{"formula": "β-carborundum", "case": "Ca on the C site (CaC), charge +3, 1 unpaired electron, Ca relaxed off the site, no free-carrier scattering, 1e20 defects/cm³", "xc": "PBEsol (partly with r2SCAN force constants) + T-matrix and Boltzmann transport", "remark": "the same calculation in r2SCAN missed its lab check on dopants that give free carriers; the defect's scattering is probably a little low; leaves out scattering by the defect's spin or reorientation; may not be converged in the phonon mesh; from a small supercell, whose images affect the defect strongly", "LTC at 300 K with the defect modelled solely by changes in interatomic force constants [W/(m K)]": 170}